{"formula": "gaseous Te(SiMe3)F⁺", "case": "doublet, cation of: fluoro(trimethylsilyl)tellurium", "xc": "ωB97X-D3(BJ)", "Te-Si distance [Å]": 2.618, "Te-F distance [Å]": 1.871, "F-Te-Si angle [degrees]": 92}
{"formula": "a 4-layer stack of WS2 in AbA BcB CaC AcA stacking", "case": "sites lettered from the bottom, anions in capitals", "xc": "rev-vdW-DF2", "remark": "not checked against measurements", "lattice constant (fixed at the lone layer's) [Å]": 3.170, "interlayer binding energy (per interface) [meV/Å²]": 22.62, "electrostatic potential step (vacuum above minus below) [mV]": -122.3, "out-of-plane 2D polarization (positive upward) [pC/m]": -1.083}
{"formula": "the reaction HF* → F* + H* on Ru(0001) precovered with 3.9 CO per nm²", "case": "1.02 nm² cell", "xc": "rev-vdW-DF2", "remark": "not checked against measurements", "reaction energy (each species adsorbed separately) [eV]": -0.56}
{"formula": "low-density a-InGaZnO4 (ρ = 5.53 g/cm³)", "case": "In atom (bonded to 4 O; 3.28 Å from the defect) at an O vacancy holding one H (charge +1; as H on metal; the missing O was bonded to 1 In, 1 Ga and 2 Zn; nearest metals Ga at 1.9 Å, Zn at 2.0 Å, In at 2.3 Å, Zn at 2.6 Å and Ga at 3.5 Å)", "xc": "LAK on r2SCAN geometries", "remark": "such values missed their lab check, which had only other elements; a learned potential made the glass; the sign means little, as η is near 1", "quadrupole coupling C_Q of ¹¹⁵In [MHz]": 181}
{"formula": "SiMe3(OMe) adsorbed on Si(100)-(2×1), with one OH and one H on each dimer, and every OH on the same side of the row", "case": "molecular adsorption, coverage 0.85 nm⁻²", "xc": "RPBE-D3//r2SCAN+rVV10", "remark": "not checked against measurements", "adsorption energy (negative if bound) [eV]": -0.66}
{"formula": "aqueous conversion of [MoO3Cl2(H2O)]²⁻ (octahedral, singlet) to [MoO2Cl2(OH)2]²⁻ (octahedral, singlet)", "case": "H₂O(l) used to balance the equation", "xc": "ωB97M-V/SMD//B3LYP-D4 with 12 explicit outer waters and a learned potential's vibrations", "remark": "not checked against measurements; unsure by about 10 kJ/mol", "standard Gibbs energy change at 25 °C [kJ/mol]": 13.0}
{"formula": "O2 adsorbed on Si0.5Ge0.5(100)-(2×1), with one Cl on each dimer atom", "case": "coverage 0.82 per nm², intact", "xc": "HSE06-D3//r2SCAN+rVV10", "remark": "not checked against measurements; one random arrangement of the alloy; at best metastable, as a reacted form is lower in r2SCAN+rVV10; a bond of the surface opens", "adsorption energy (negative if bound) [eV]": -0.43}
{"formula": "amorphous In-Ga-O with In:Ga = 1:5", "case": "Ga atom (neighbours O at 1.83, 1.84 and 1.89 Å; nearest metal Ga at 2.82 Å; 3.1 Å from the defect) with the most spin in its sphere at an O vacancy holding one H (charge 0; as H on metal; the missing O was bonded to 3 Ga; nearest metals Ga at 1.8 Å, Ga at 2.0 Å, Ga at 2.7 Å, Ga at 3.1 Å and Ga at 3.4 Å)", "xc": "r2SCAN", "remark": "not checked against measurements; a learned potential made the glass; this method's Ga and In couplings were 30 to 70% too small in two measured radicals; the isotropic part lacks core polarization; this form is never the stable one in HSE06", "isotropic ⁶⁹Ga hyperfine coupling [MHz]": 2794, "principal ⁶⁹Ga hyperfine value (smallest in size) [MHz]": 2720, "principal ⁶⁹Ga hyperfine value (middle in size) [MHz]": 2724, "principal ⁶⁹Ga hyperfine value (largest in size) [MHz]": 2939}